We ran HSE06 on a N-for-O substitution adjacent to an Al-for-Hf substitution in monoclinic hafnium oxide in #14 (charge +1, spin 1/2, on the O site with 3 Hf at a mean 2.08 Å, about C1 symmetry, nucleus: N with 1 O at 1.37 Å, 1 Al at 1.88 Å and 1 Hf at 2.14 Å, part of the defect and with the most spin) (remark: this charge is never the stable one) and found that its net p-electron spin within the atom's projector augmented-wave sphere is 0.522 electrons.